1. copper zinc iodide Cu₂ZnI₄ (space group I-42m, no. 121): r2SCAN+D3(BJ)-ATM heat of formation -0.60 eV per atom
2. Al₂Ba₂P₂N (space group I4/mmm, no. 139): r2SCAN-L density of states N(E) averaged over approximately EF ± 0.4 eV 0.288 states/eV per atom
3. ordered CdS₀.₄Se₀.₆ (space group I-4m2, no. 119), (100) surface plane, t_film = 8.5 Å: SCAN+rVV10 ionisation energy 6.01 eV
4. Sr2Ga2Al (space group C2/m): WC calculated VBM–CBM gap 0.00 eV
5. tin zinc chromium selenide SnZnCrSe₄ (space group Imma, no. 74), point defect Sb_Sn, on 1 of 4 sublattice sites: r²SCAN unit-cell parameter a 7.730 Å, b-axis length 7.741 Å, unit-cell parameter c 10.97 Å, average distance from the dopant site to its 6 nearest neighbors 2.810 Å, atomic volume change ΔΩ/Ω0 0.611 %
6. copper gallium germanide CuGaGe (space group F-43m, no. 216), (110) surface plane, t_film = 4.1 Å: r²SCAN (remark: doubtful) density of states N(E) averaged over approximately EF ± 0.2 eV 0.409 states/eV per atom
7. intermetallic Y₃Ru₂Zn (space group P4/mmm, no. 123), (110) surface plane, t_film = 9.6 Å: HSE work function Φ 3.55 eV
8. cesium potassium bromide CsK₂Br₃ (space group Immm, no. 71): GGA-PBEsol (remark: without LO-TO splitting) highest optical phonon frequency at Γ 118 1/cm
9. niobium cobalt ruthenium silicide Nb₃CoRu₂Si₃ (space group Amm2, no. 38): MACE-MPA-0 (machine-learned potential) bulk modulus 211 GPa
10. La2Cu2P3 (space group P-1), Sb substituting for P (8-fold site), 1 in 12: SOGGA11 density of states N(E) averaged over approximately EF ± 0.4 eV 0.169 states/eV per atom
11. ordered Sn₀.₂₅Ge₀.₇₅Se₀.₇₅Te₀.₂₅ (space group R3m, no. 160), (11-20) surface plane, t_film = 8.1 Å: GGA-PBEsol ionisation energy 4.75 eV
12. intermetallic SrMg₂Pt (space group R3m, no. 160), (11-20) surface plane, t_film = 13.8 Å: DFT-LDA (remark: doubtful) density of states N(E) averaged over approximately EF ± 0.2 eV 0.542 states/eV per atom
13. intermetallic Fe₄Ni (space group R-3m, no. 166), (10-11) surface plane, t_film = 8.4 Å: r²SCAN magnetic moment per atom 2.46 μB/atom
14. magnesium iron fluoride MgFeF₄ (space group C2/c, no. 15): GGA-PBEsol calculated max. energy gap near EF 1.841 eV, calculated HOMO-LUMO gap 0.138 eV
15. TaLa₂N₃O (space group Immm, no. 71), (100) surface plane, t_film = 9.9 Å: r²SCAN E_surf 1.39 J m-2
16. zirconium tantalum silicide Zr₂TaSi₂ (space group P4/mbm, no. 127), (100) surface plane, t_film = 13.7 Å: r²SCAN work function Φ 3.69 eV
17. ordered In₀.₂₅Al₀.₅Ga₀.₂₅As₀.₅P₀.₅ (space group Pmm2, no. 25): HSE volumetric mass density 4.099 g/cm3, mean nearest-neighbour distance 2.421 Å, unit-cell parameter a 4.000 Å, b-axis length 8.044 Å, unit-cell parameter c 5.669 Å, mean separation ⟨d⟩ between gallium and its 4 closest neighbors 2.418 Å
18. TlAg₂AsS₄ (space group I222, no. 23), (010) surface plane, t_film = 10.1 Å: rSCAN (remark: doubtful: it includes the strain energy of another functional's geometry) E_surf 0.18 J m-2
19. ZnIn2Se4, Ga substituting for Zn in a sheet, 1 in 4: WC calculated HOMO-LUMO gap 0.000 eV
20. L12 Co₃V, point defect Hf_V, on 1 of 8 sublattice sites: r²SCAN unit-cell parameter a 3.500 Å, average distance from the dopant site to its 12 nearest neighbors 2.553 Å, atomic volume change ΔΩ/Ω0 2.126 %
21. ordered GeS₀.₅Te₀.₅ (space group R3m, no. 160), neutral point defect Geᵢ, pure-element reservoirs, 28-atom supercell: GGA-PBEsol (remark: doubtful) formation energy 2.01 eV
22. SrAg4 (space group I4/mmm), (100) surface, 4.3 Å film: HSE (remark: doubtful) electron affinity 3.61 eV
23. Cd3Zn3TeS3Se2 (space group Cm): GGA-PBEsol shear sound speed (polycrystalline) 2.038 km/s, elastic Debye temperature θD 235.0 K, mh* (harmonic average over directions) 0.238 mₑ
24. cobalt sulfide Co₂S₂₅ (space group P1, no. 1), dopant pair: middle: rVV10 energy of the pair relative to the two isolated defects -1.756 eV
25. D03 YMg₃, neutral point defect V_Y, Y-rich case, periodic cell with 32 atoms: DFT-LDA (remark: doubtful: it includes the strain energy of another functional's geometry) formation energy 0.80 eV
26. intermetallic Ca₃Pd₇Ag₂ (space group C2/m, no. 12), neutral point defect Agᵢ, pure-element reservoirs, 36-atom supercell: HSE (remark: doubtful: it includes the strain energy of another functional's geometry) formation energy 0.97 eV
27. intermetallic Ta₆CrRu (space group I4/mmm, no. 139), (100) surface plane, t_film = 8.9 Å: r2SCAN+rVV10 density of states N(E) averaged over approximately EF ± 0.2 eV 0.918 states/eV per atom
28. Nb2F5 (space group Im-3m), neutral Nb interstitial, 42-atom cell: AM05 (remark: doubtful: the average over energy may be far from the value at the Fermi level itself, and can even change the other way) density of states N(E) averaged over approximately EF ± 0.4 eV 0.140 states/eV per atom
29. ordered Mg₀.₅Zn₀.₅O (space group Cmmm, no. 65): DSH calculated max. energy gap near EF 5.116 eV, calculated HOMO-LUMO gap 5.116 eV [expt.: Mg0.5Zn0.5O (alloy): band gap = 4.5 eV (film, metastable solid solution)]
30. AlSiO₃ (space group P-31m, no. 162): SevenNet-l3i5 (machine-learned potential) bulk modulus 120 GPa
31. Zr8C3N2 (space group C2/m), (110) surface, 16.7 Å film: r2SCAN+SOC (remark: doubtful: it includes the strain energy of another functional's geometry) E_surf 2.16 J m-2
32. barium lanthanum tantalum oxide Ba₂LaTaO₆ (space group C2/m, no. 12), point defect S_O (4-fold site), dopant: S, 4.17%: HSE calculated max. energy gap near EF 4.421 eV, calculated HOMO-LUMO gap 4.421 eV